{"compound": "amorphous 3:1:2 indium-gallium-zinc oxide", "system": "In atom (bonded to 5 O at 2.06 to 2.26 Å), defect-free, quenched sample 6", "method": "r²SCAN with semicore states", "remark": "such values missed their lab check, which had only other elements; a learned potential made the glass", "C_Q(¹¹⁵In) [MHz]": -351}
{"compound": "Al-O bond-breaking reaction in wet etching of Al silicate by aqueous NH₃ (cluster model Al(OH)₂(H₂O)-OSi(OH)₃)", "system": "3 further explicit waters, etchant at 1 mol/L, a path on which the metal first binds the new group", "method": "r²SCAN-D4/SMD//B3LYP-D4", "remark": "this method missed its lab check; includes the metal's uptake of water; the metal may hold too few waters; forms with a further bridge, which can be much lower, were left out", "ΔG of the product complex vs. separated reactants (25 °C) [kJ/mol]": -4.8}
{"compound": "amorphous Si₃N₄ surface with 4.3 F/nm² and 4.3 NH/nm²", "system": "etch step (*N)SiF3 + HF(g) + HF(g) → *NH + HF(g) + SiF4(g) (HF breaking the last Si-N back bond, with a second HF as the proton's relay; once the site has reacted with 2 HF), at the Si that starts bonded to F at 1.57, F at 1.57, F at 1.58 and N at 1.68 Å, whose 1.68 Å bond breaks, 1.16 nm² cell", "method": "r²SCAN+rVV10", "remark": "this method missed its lab check on barriers; a higher saddle may lie on the way; its edge-sharing tetrahedra may be unusually reactive; one patch of a glass that a learned potential made; one site of one small amorphous model; the reference surface relaxed to a lower form; the surface is metastable, as it has a lower form", "transition-state energy relative to the separated reactants [eV]": -0.09, "E(TS) − E(adsorbed products) [eV]": 1.11}
{"compound": "reaction [Cu(C₂H₇NO)(H₂O)₄]²⁺ ⇌ [Cu(C₂H₇NO)(OH)(H₂O)₂]⁺ + H₂O + H⁺ in aqueous solution", "system": "ligand, in any protonation state: ethanolamine", "method": "ωB97M-V/C-PCM//B3LYP-D4 with no outer waters and a literature proton hydration energy", "remark": "the same calculation in ωB97M-V/SMD missed its lab check", "pKa (25 °C)": 4.7}
{"compound": "interstitial oxygen near the interface between amorphous HfO₂ and the underlying amorphous In₃GaZn₂O₈", "system": "0.9 Å into the amorphous HfO2 from interface 1, bonded to 2 Hf + 1 O at charge +1, bonded to 1 Hf + 1 In + 1 Zn at charge -2", "method": "HISS", "remark": "one site in one model; a metastable level in HSE06; the same calculation in HSE06 missed its lab check", "E_t − E_v (0/-1), a-In₃GaZn₂O₈ [eV]": 2.57, "E_t − E_v (-1/-2), a-In₃GaZn₂O₈ [eV]": 1.65}
{"compound": "the aqueous equilibrium [WO2F2(H2O)2] ⇌ [WO2F2(OH)(H2O)]⁻ + H⁺", "method": "ωB97M-V/SMD//B3LYP-D4 with 12 explicit outer waters plus a DLPNO-CCSD(T) correction found without them", "remark": "the same calculation in ωB97M-V/SMD missed its lab check; the method's mean absolute error on like measurements is 1.9 log units", "pKa (25 °C)": 3.5}
{"compound": "a-SiO₂ terminated by OH at an areal density of 4.1 nm⁻²", "system": "band of the Si-O stretch of OH bonded to Hf and Si (mixed with the motion of the slab's own bonds; one mode per cell) at the reacting site before the step O-H* + (O)2HfCl2* → (O)3HfCl* + HCl (earlier: HfCl4 binds at O-H and loses Cl as HCl, then the grafted group loses Cl as HCl to another O-H), 1.5 nm² cell", "method": "DFT-PBEsol", "remark": "not checked against measurements; one small patch, and a learned potential made the glass", "IR intensity per cell with the field normal to the surface [km/mol]": 36}
{"compound": "RuH(PF₃)⁻ formation through loss of neutral PF₃ in DEA to gaseous RuH(PF₃)₂", "method": "PBE0-D3(BJ)//ωB97X-D3(BJ)", "remark": "not checked against measurements", "thermochemical threshold at 0 K [eV]": 0.54}
{"compound": "bare TiN(100)", "system": "C atom (bonded to 3 H and N; one of 6 alike) of intact adsorbed SiH(NMe2)3, coverage 0.86 per nm²", "method": "r²SCAN ΔSCF on r²SCAN+rVV10 geometries", "remark": "not checked against measurements; the hole is probably overscreened in this small cell", "ΔE_B(C 1s) relative to gas-phase 3DMAS (C bound to 3 H and N), with Φ of the adsorbate-free surface added to the adsorbate's E_B [eV]": -1.74, "final-state (screening) part of the C 1s shift (relative to C bonded to 3 H and N in gaseous SiH(NMe2)3, after adding the adsorbate-free surface's work function) [eV]": -2.02}
{"compound": "rhombohedral YOF", "system": "silicon interstitial defect", "method": "DFT-r2SCAN", "remark": "the guest may have taken a host atom's site", "Bader charge on Si for defect charge state q = +4 [e]": 3.30}
{"compound": "amorphous InGaZnO4", "system": "O atom (neighbours Zn at 1.96 Å (which has 4 O), In at 2.18 Å (4 O), In at 2.19 Å (3 O), In at 2.22 Å (5 O); 3.36 Å from the defect) at an O vacancy holding one H (charge 0; as H on metal; the missing O was bonded to 2 In and 1 Zn; nearest metals In at 1.9 Å, In at 2.2 Å, Zn at 2.4 Å, Ga at 3.4 Å and Ga at 3.6 Å)", "method": "HSE06 on r²SCAN geometries", "remark": "not checked against measurements; a learned potential made the glass; it may ionize in a larger cell; this form is never the stable one in HSE06", "oxygen-17 isotropic hyperfine coupling (HFC) [MHz]": -103, "oxygen-17 principal hyperfine parameter A of smallest magnitude [MHz]": -91.0, "intermediate-magnitude principal value of the ¹⁷O hyperfine tensor [MHz]": -91.0, "¹⁷O HFC tensor principal value of greatest magnitude [MHz]": -128}
{"compound": "clean Mo(110) surface", "system": "C atom (bonded to 2 F and C, and to Mo of the surface) of intact adsorbed hexafluorobutadiene, coverage 0.89 per nm²", "method": "PBEsol ΔSCF on r²SCAN+rVV10 geometries", "remark": "not checked against measurements; at best metastable, as a reacted form is lower", "work-function-corrected C 1s BE shift (adsorbate-free surface Φ added) relative to C bonded to 2 F and C in gas-phase C₄F₆ [eV]": -3.64}
{"compound": "monoclinic (P21/c) Hf0.5Zr0.5O2 with Ge on 6.25% of the cation sites and uncompensated vacancies on 3.12% of the O sites", "system": "stress-free, one quasi-random Hf15Zr15Ge2O62 cell", "method": "DFT-PBEsol", "remark": "not checked against measurements", "shortest pseudocubic lattice parameter [Å]": 5.115, "length of the middle pseudocubic axis [Å]": 5.181, "largest pseudocubic lattice parameter [Å]": 5.300}
{"compound": "gaseous BS", "system": "name: boron monosulfide", "method": "ωB97M-V without VV10//ωB97X-D3(BJ)", "molecular dipole moment [D]": 0.88}
{"compound": "a-Al₂O₃ with an OH site density of 7.2 sites/nm²", "system": "reaction [C5H7O2]* + Mo(NMe2)4 → NMe2* + [C5H7O2]Mo(NMe2)3* (Mo(NMe2)4 = tetrakis(dimethylamido)molybdenum) at a full inhibitor layer of acetylacetone (enol) (bound by Hacac + OH* → C5H7O2* + H2O; 3.6 per nm²), less one molecule per cell,, 1.11 nm² cell, gas at 10 Pa", "method": "transition-state theory on optB88-vdW//r²SCAN+rVV10", "remark": "not checked against measurements; a higher saddle may lie on the way; an unconfirmed saddle; one patch of a glass that a learned potential made; the product can fall back, so it assumes a further step that takes 1 s; the slab has a lower form; with estimated vibrations", "log10 of net reaction events per site per second at 150 °C, disregarding competing reactions": -25.3, "log10 of net reaction events per site per second at 250 °C, disregarding competing reactions": -21.8, "log10 of net reaction events per site per second at 350 °C, disregarding competing reactions": -21.0}
{"compound": "4H-polytype SiC(000-1) otherwise covered by H", "system": "reaction SiHCl(g) → SiHCl* (addition to dangling bonds; the Si atom bridges the two sites) at two neighbouring top atoms (bare C and bare C), 0.98 nm² cell", "method": "ωB97M-V//r²SCAN+rVV10", "remark": "not checked against measurements; one of the step's bonds has already formed", "energy of adsorption before reaction, with negative values for bound states [eV]": -3.05}